First-principles data

At the r²SCAN+rVV10 level, fluorinated monoclinic HfO2(001), with 7.6 bridging F per nm², after adsorbing 0.9 HF per nm² (1.05 nm² supercell) (remark: from a provisional projection; the starting surface has a lower form) shows an ICOHP(F-Hf), mean for added F bonded to 1 Hf of -6.86 eV and a mean F-Hf bond order (ICOBI) for added F bonded to 1 Hf of 0.80.